Calculated properties

According to DFT-HSE06, the Li–Na complex (Li(Mg)–Na(Mg)) in MgO (charge 0, spin 1, about C2v symmetry, nucleus: O with 4 Mg at 2.03 to 2.15 Å and 1 Na at 2.27 Å, with the most spin, mean of 2 alike) (remark: HSE06, which gave the structure, may spread the hole too far) has an isotropic hyperfine parameter a for ¹⁷O of -17.0 MHz, an anisotropic ¹⁷O hyperfine coupling constant b (A∥ = a + 2b) of -54.4 MHz, an e²qQ/h for ¹⁷O of -14.3 MHz, a quadrupolar asymmetry parameter ηQ of 0.07, a net spin within the atom's Voronoi cell of 0.719 electrons and a s-orbital spin population in the atom's PAW sphere of 0.010 electrons.
According to DFT-r2SCAN, the recoil ejection of TiH from the surface of initially bare TiN(100), then modified (added H: 5.6 per nm²) (kick along the outward normal to the group TiH as a whole with ligands that it shared with its neighbours, which has 4 Ti-N and 3 H-Ti bonds to the surface and whose Ti lies 2.37 Å below the highest atom, 0.71 nm² cell at 0 K) (remark: not checked against measurements) has a rigid separation energy of neutral TiH from the surface (no atoms relaxed) of 8.78 eV.
At the ωB97M-V/SMD//B3LYP-D4 level, the aqueous cleavage of the Si-N bond of Si(NH2)2(OH)-NHSiH3 (a cluster model of silicon nitride) by water (1 further explicit water, in pure water, associative path) (remark: this method missed its lab check; ωB97M-V's Si-N barriers are far below those from measured etch rates) shows a Gibbs energy of activation at 25 °C taken as the largest increase from the reactants or any preceding minimum of 74.0 kJ/mol and a log10 of the Eyring rate constant per bond (s⁻¹) in pure water at 25 °C of -0.2.
According to one-shot HSE06 on r2SCAN+rVV10 orbitals and geometries, a free-standing (100) film of 6 cation layers cut from cubic (fluorite, Fm-3m) CeO2 (in-plane lattice relaxed, with areas as cut, bare) (remark: not checked against measurements; one-shot gaps come out too wide in this compound; the k-mesh can miss a band edge) has a χ (bulk CBM, two-surface average) of 3.85 eV.
According to rev-vdW-DF2, the band of the bend of CH bonded to two C and Mo (mixed with the C-C stretch of CH bonded to two C and Mo; bend of CH bonded to two C and two Mo; the higher in wavenumber of 2 such; one mode per cell) at the reacting site before the step C5H5* → C5H4* + H* (earlier: Cp is adsorbed alone) on clean Mo(110) (in-plane cell area of 1.1 nm²) (remark: such values missed their lab check in r2SCAN+rVV10) has a wave number (harmonic) of 1317 cm^-1.
At the RPBE on r2SCAN+rVV10 geometries level, a shorted capacitor of polar (Pca21) ZrO2 (111) between Ru(0001) electrodes (6 cation planes thick, hcp Ru strained to fit the film, abrupt single-domain model, polarization counted from cubic fluorite, with 1 O added for each outermost cation at its top interface, polarized away from the top interface) (remark: the same calculation in HSE06 missed its lab check) shows an electron injection barrier at the electrode from which the polarization points away of 2.17 eV, an n-type SBH (polarization into the interface) of 1.72 eV, a hole SBH at the interface on the tail side of the polarization vector of 1.75 eV and a hole Schottky barrier height with polarization pointing toward the interface of 2.20 eV.
At the HSE06+rVV10 on r2SCAN+rVV10 geometries level, a single W atom adsorbed on a free-standing 1H-MoS2 monolayer containing one substitutional Nb at one Mo site (remark: the same calculation in r2SCAN+rVV10 missed its lab check; the path crosses beside the opening) shows a transition-state energy for penetration relative to the free atom of -2.00 eV and an energy change from an adatom on the pristine sheet to the transition state for crossing the sheet of -0.16 eV.
According to RPBE on r2SCAN geometries, a Zr atom occupying an Au lattice site (Zr(Au)) in AuAl2 [Fm-3m] (element-rich limits at μi = μi(pure element) or where a vacancy formation energy reaches zero, other compounds neglected) (remark: not checked against measurements) has a defect formation energy of dissolved Zr, Au-rich chemical potentials, bulk Zr reference of 3.22 eV and a defect formation energy of dissolved Zr, Al-rich chemical potentials, bulk Zr reference of 1.96 eV.
At the r2SCAN+rVV10//rev-vdW-DF2 level, I(ads) on Ir(111) with 1.9 C5H4Et(ads) per nm² already present (in-plane cell area 1.61 nm²) (remark: the same calculation in rev-vdW-DF2 missed its lab check on clean surfaces; the clean surface's cell may differ in width) shows a ΔΔE_ads vs. clean surface (positive = weaker binding) of 0.27 eV.
According to HISS, a Ta interstitial defect (Ta(i)) in beta-Si3N4 [P63/m] (total magnetization (μB): 2 for q = +1, 1 for q = 0) (remark: such barriers missed their lab check, and real ones can be far lower) has an electron capture barrier Eb (classical, CCD, initial charge state q = +1) of 1.17 eV and a Marcus barrier height for electron trapping at the defect with charge +1 of 0.87 eV.
At the rev-vdW-DF2 level, the band of the antisymmetric Ge-H stretch of GeH3 bonded to Si (4 modes per cell) at the reacting site after the step Ge2H6(g) → GeH3* + GeH3* (at an adatom and the nearest rest atom (bare Si and bare Si)) on clean Si(111)-2×2 with adatoms (1.5 nm² cell) (remark: not checked against measurements; the product may have lower forms) shows an IIR per cell (E ⊥ surface) of 0.7 km/mol.
At the rev-vdW-DF2 level, SiH3N(CH3)2* → N(CH3)2* + SiH3* over CoSi(100) terminated by Co and Si, iPr-amd precoverage 1.3 nm⁻² (1.56 nm² cell, iPr-amd: N,N'-diisopropylacetamidinate) (remark: this method missed its lab check on clean surfaces' barriers; the program warned about an electronic state; only an estimate, as no saddle converged; the clean surface's cell may differ in width) shows a transition-state energy relative to that on the clean surface, both referenced to the gas phase of 0.95 eV.
At the DD-r2SCAN level, Hf on Al's site next to interstitial H in α-Al2O3 [R-3c] (net spin 0 μB at charge +2 and 1 μB at charge +1, in a metastable form at charge +1) (remark: one charge is never the lowest (negative U); the pair isn't bound at some charges) shows a mass-weighted lattice relaxation ΔQ between the +2 and +1 charge states of 1.23 amu^½ Å and a ΔR_max between charge states +2 and +1 of 0.10 Å.
At the DFT-r2SCAN level, interstitial C next to interstitial H in C [Fd-3m] (net spin 1 μB at charge 0 and 0 μB at charge -1) (remark: such energies were too low in their lab check) shows an Eem^vert (e⁻ capture, initial q = 0) of 0.60 eV, an optical ionization energy (vertical) for electron detrapping from charge -1 of 0.72 eV, an Eem for hole capture at q = -1 (vertical, if radiative) of 3.64 eV and a vertical excitation energy from the VBM to the defect level, initial charge state 0 of 3.76 eV.
At the HSE06-D3(BJ)//r2SCAN+rVV10 level, the reaction Zr* + 4 F* + 4 HCOOH(g) → Zr vacancy + Zr(HCOO)4(g) + 4 HF(g) at a top Zr atom (originally bonded to 6 F; already out on the surface, 6.4 Å from its lattice site) on fluorinated monoclinic ZrO2(-111), with 18.0 F per nm² (in a rebuilt form of the surface, 1.33 nm² cell) (remark: r2SCAN+rVV10 missed its lab check on which materials etch; the last uptake includes an O atom's return to its site; the surface has many rebuilt forms, and lower ones may exist; the surface is metastable, as it has a lower form) shows an overall reaction energy per removed atom of 3.35 eV.
At the PBEsol on HSE06 geometries level, Al on Zr's site next to Y on Zr's site in monoclinic ZrO2 [P21/c] (charge -1, spin 1/2, about C1 symmetry, nucleus: Zr with 7 O at 2.03 to 2.33 Å, 3.72 Å from the atom with the most spin) (remark: this charge is never the stable one; the isotropic part lacks core polarization) shows an axial hyperfine parameter b of ⁹¹Zr (defined by A∥ = a + 2b) of -1.28 MHz.
According to DFT-HSE06, a Sb atom occupying a P lattice site (Sb(P)) in InAlP2 [P-4m2] (remark: a charge may not be stable) has a most positive thermodynamically stable charge state of 1 e and a lowest stable charge state of 0.00 e.
At the r2SCAN+rVV10//rev-vdW-DF2 level, Al(C2H5)2Cp adsorbed on Al-terminated D023-ZrAl3(110) (remark: the same calculation in rev-vdW-DF2 missed its lab check on binding energies; some starts fell apart, so it may be short-lived) shows a Gibbs adsorption energy within the harmonic approximation at 200 °C and 10 Pa of -0.08 eV, a Gibbs adsorption energy within the harmonic approximation at 300 °C and 10 Pa of 0.22 eV and a Gibbs adsorption energy within the harmonic approximation at 400 °C and 10 Pa of 0.52 eV.
At the LAK on r2SCAN geometries level, a Zn atom (with a share of the trapped electrons; neighbours O at 1.98, 1.98 and 2.16 Å; nearest metal Zn at 2.51 Å; 1.51 Å from the defect) at an O vacancy (charge 0; the missing O was bonded to 1 In and 3 Zn; nearest metals Zn at 1.5 Å, Zn at 1.6 Å, Zn at 1.6 Å, In at 2.4 Å and Zn at 3.6 Å) in amorphous In-Ga-Zn oxide (In:Ga:Zn = 1:1:4) (remark: such values missed their lab check; a learned potential made the glass) shows a ⁶⁷Zn C_Q of 26.5 MHz and a ηQ of 0.71.
At the r2SCAN molecular dynamics level, the recoil ejection of SiF2 from the surface of F-substituted α-quartz SiO2(0001) (9.7 geminal silanols nm⁻² before, 6.3 nm⁻² OH → F) (outward-normal kick to SiF2 (2× Si-O surface bonds, Si at −1.28 Å relative to the highest atom), 1.44 nm² cell area, 0 K, one trajectory, 17.77 eV recoil, fragment comprising the kicked atoms and ligands that remained bound to them, less any that dissociated) (remark: may be off, as the trajectory didn't conserve energy well) shows an upward displacement of the departing fragment at t = 7.51 fs of 0.53 Å, an upward displacement of the departing fragment at t = 16.49 fs of 1.07 Å, an upward displacement of the departing fragment at t = 26.23 fs of 1.53 Å, an upward displacement of the departing fragment at t = 42.73 fs of 2.03 Å, an upward displacement of the departing fragment at t = 84.73 fs of 2.50 Å and an upward displacement of the departing fragment at t = 200.23 fs of 3.00 Å.
According to ωB97M-V/SMD//B3LYP-D4 with 12 explicit outer waters, Sr(HSO4)(H2O)7⁺ (aq) (square antiprismatic, singlet, ligand bound by 1 sulfuryl O, protonated at sulfuryl O; ligand, in any protonation state: sulfate) has a sum of IAO charges on the outer-shell water molecules of 0.28 e.
According to r2SCAN on r2SCAN+rVV10 geometries, an S atom (bonded to H and C, and to 2 W of the surface) of intact adsorbed BuSH on bare W(110) (coverage 0.88 per nm²) (remark: at best metastable, as a reacted form is lower) has an initial-state Bader charge of S (no core hole) of -0.26 e, a S Bader charge (core-hole state, incl. hole charge) of -0.40 e and an increase in the adsorbate's Bader electron population with the core hole (an overestimate of the charge transfer) of 0.76.
At the HISS level, interstitial C near the interface of SiO2 on the polar faces of 4H-SiC (6.1 Å into the 4H-SiC from interface 2, the C face, (000-1), of 4H-SiC against SiO2, bonded to 1 C + 2 Si at charge +2, bonded to 4 Si at charge -2) (remark: one site in one model; a lower state of another sort isn't counted; the defect moves or rebonds away from this site; its depth differs with its charge; the same calculation in HSE06 missed its lab check) shows an ε(-1/-2) − E_VBM, 4H-SiC of 3.15 eV.
At the harmonic transition-state theory on RPBE//rev-vdW-DF2 level, the reaction CH2NCH* → CH2NC* + H* on Al/Cu-terminated η2-CuAl(001) (axes b < c < a) shows a log10 of the forward rate constant in s⁻¹ at 200 °C of -0.9, a log10 of the forward rate constant in s⁻¹ at 300 °C of 1.7, a log10 of the forward rate constant in s⁻¹ at 400 °C of 3.6 and a log10 of the reverse rate coefficient in s⁻¹ per surface site at 300 °C, for unit coverages of the reacting species of 8.1.